DFT results

Q: What does optB88-vdW give for In on the Sn site (In(Sn)) in stannite-type Cu2ZnSnSe4 (1/4 substitution) (remark: doubtful: it includes the strain energy of another functional's geometry)?
A: The substitution energy is -0.5 eV.

Task: estimate the DFT (r2SCAN) result for Te on the Se site (Te(Se)) (site 5 of 5) in Cd4Hg2SSe5 (space group P3m1) (1/15 substitution).
Answer: substitution energy 0.4 eV

Task: estimate the MACE-MPA-0 (machine-learned potential) result for Ge on the P site (Ge(P)) in Ca3PCl3 (space group Pm-3m) (1/4 substitution).
Answer: substitution energy 2.2 eV

Task: estimate the r2SCAN+SOC result for La on the Na site (La(Na)) in NaCu2 (space group Fd-3m) (1/8 substitution) (remark: doubtful: it includes the strain energy of another functional's geometry).
Answer: substitution energy -0.8 eV

Task: estimate the PET-OMAD-S+D3(BJ) (machine-learned potential) result for Cl on the S site (Cl(S)) in MoSSe (space group P-6m2) (1/8 substitution).
Answer: substitution energy 0.8 eV

Task: estimate the rev-vdW-DF2 result for vanadium on the Ta site in WTaTe4 (space group P-6m2) (1/4 substitution).
Answer: substitution energy 0.0 eV

Q: What does vdW-DF give for Sn on the Al site (Sn(Al)) in Ga2AlAsSb2 (space group P3m1) (1/4 substitution) (remark: doubtful: it includes the strain energy of another functional's geometry)?
A: The substitution energy is 1.2 eV.

Task: estimate the PET-OMat-S (machine-learned potential) result for Pb substituting for Al in AlBN2 (space group P-4m2) (1 in 8).
Answer: substitution energy 7.5 eV

Q: What does DFT (r2SCAN) give for S on the N site (S(N)) (site 4 of 4) in ScAl5N6 (space group R3) (1/12 substitution) (remark: doubtful: it includes the strain energy of another functional's geometry)?
A: The substitution energy is 3.0 eV.

Task: estimate the optB86b-vdW result for Te on the Sb site (Te(Sb)) in Ga2AsSb (space group P3m1) (1/9 substitution) (remark: doubtful: it includes the strain energy of another functional's geometry).
Answer: substitution energy 0.0 eV

Q: What does r2SCAN+SOC give for Zn on the Al site (Zn(Al)) (site 3 of 5) in NiCuAl5 (space group R3m) (1/20 substitution) (remark: doubtful: it includes the strain energy of another functional's geometry)?
A: The substitution energy is 0.2 eV.

Q: What does SevenNet-l3i5 (machine-learned potential) give for C substituting for N (next to 1 Al and 4 Sc) in ScAl2N3 (space group P-3m1) (1 in 18)?
A: The substitution energy is 3.5 eV.